Computed values

crystal; system; method; remark; quadrupole coupling C_Q of ⁷¹Ga [MHz]
a-InGaZnO4 obtained at a quenching rate of 270 K ps⁻¹; "Ga atom (bonded to 4 O; 3.70 Å from the defect) at an O vacancy (charge +2; the missing O was bonded to 1 Ga and 2 Zn; nearest metals Ga at 2.0 Å, Ga at 3.0 Å, Zn at 3.0 Å, Zn at 3.0 Å and Ga at 3.1 Å)"; LAK on r2SCAN geometries; "such values missed their lab check; a learned potential made the glass; includes a lasting rearrangement of the glass"; -21.3